Computed values

Formula  Symmetry  Case  Method  Remark  Result
HfO₂  -  hafnium recoil atom, m-phase (baddeleyite), a < b < c, β = 99°, 7 oxygen neighbours, supercell of 192 atoms at 0 K, launched along [-0.6 -0.44 1], 25° from pointing at a bonded neighbour, closest approach of the path line 0.9 Å to the O atom 2.0 Å ahead, single 17.2 eV recoil event  r²SCAN molecular dynamics  may be off, as a trajectory didn't conserve energy well  distance of the struck atom from its site (at 10.55 fs) 0.45 Å; distance of the struck atom from its site (at 13.35 fs) 0.56 Å; distance of the struck atom from its site (at 19.43 fs) 0.77 Å; distance of the struck atom from its site (at 28.18 fs) 1.03 Å; distance of the struck atom from its site (at 42.31 fs) 1.33 Å; distance of the struck atom from its site (at 61.06 fs) 1.52 Å
BN  F4̄3m, No. 216  boron recoil atom, PKA coordinated by 4 N, 184-atom supercell, 0 K, recoil direction [-1 -0.72 0.65], 11° from the direction to a bonded neighbor, impact parameter 0.3 Å with the N atom 1.5 Å ahead, single trajectory, PKA energy 35.7 eV  r²SCAN molecular dynamics  -  distance of the struck atom from its site (at 24.19 fs) 0.81 Å; distance of the struck atom from its site (at 35.34 fs) 0.41 Å; distance of the struck atom from its site (at 52.03 fs) 0.16 Å; distance of the struck atom from its site (at 76.18 fs) 0.29 Å; distance of the struck atom from its site (at 114.23 fs) 0.06 Å; distance of the struck atom from its site (at 171.19 fs) 0.07 Å